When InAsO4 (Cmcm) is calculated with DFT-PBEsol, the hole effective mass (harmonic mean over directions) is 1.667 m0, the VRH shear modulus G is 39.91 GPa, the modulus of elasticity (Hill average) is 101.9 GPa, the highest phonon frequency at q = 0 for the cell used in the calculation is 872.9 cm^-1, the Poisson's ratio νH in the Hill approximation is 0.277 and the vL (polycrystal) is 4.932 km/s. When ordered Rb2KAu2Br0.5Cl0.5 (Imm2) is calculated with PBEsol+D3 (remark: doubtful: the gap is so narrow that the bands may be inverted), the hole effective mass (harmonic mean over directions) is 0.195 m0.